According to optB88-vdW, ScCuZn₂ (space group Fm3̄m) has a D(E) averaged from about 0.2 eV below to about 0.2 eV above EF of 0.385 states/eV per atom and a mean carrier speed at the Fermi energy of 5.501 10⁵ m/s.
According to r2SCAN+SOC, Sr₂NbO₄ (space group I4/mmm) (+2% strain along [110], no Poisson relaxation) has a D(E) averaged from about 0.2 eV below to about 0.2 eV above EF of 0.432 states/eV per atom, a ΔE vs. the undeformed cell of 3.640 meV/atom and a uniaxial tensile stress (negative in compression) of 3.889 GPa.
In the lab, unstrained MnSe2 (cubic, Pa-3) shows an ordered moment of 5 μB (for Mn, 4.2 K). At the BEEF-vdW level, MnSe2 (space group P63/mmc) (on the lattice of VSe2) shows a D(E) averaged from about 0.2 eV below to about 0.2 eV above EF of 0.828 states/eV per atom, a spin polarization P close to the Fermi level of -35.43 % and a largest local magnetic moment (spin contribution) of 2.717 μ_B.
At the WC level, Ga2AlAsSb2 (space group I-4m2) shows a D(E) averaged from about 0.2 eV below to about 0.2 eV above EF of 0.369 states/eV per atom.
According to LDA, ZrTaSe2Te2 (space group P3m1) has a D(E) averaged from about 0.2 eV below to about 0.2 eV above EF of 0.529 states/eV per atom.
At the vdW-DF2 level, D019 LaAl₃ (remark: doubtful) shows a D(E) averaged from about 0.2 eV below to about 0.2 eV above EF of 0.326 states/eV per atom.
At the mBEEF level, LaScGa₂ (space group P4/mmm) (uniaxial strain ε = +0.5% along [001]) shows a D(E) averaged from about 0.2 eV below to about 0.2 eV above EF of 0.598 states/eV per atom, a mean carrier speed at the Fermi energy of 3.934 10⁵ m/s, a ΔE vs. the undeformed cell of 2.653 meV/atom and a uniaxial tensile stress (negative in compression) of 1.036 GPa.
According to PBEsol, AgAuSe₂ (space group C2/m) (using the AgAuS₂ cell parameters) has a D(E) averaged from about 0.2 eV below to about 0.2 eV above EF of 0.220 states/eV per atom and a mean carrier speed at the Fermi energy of 5.009 10⁵ m/s.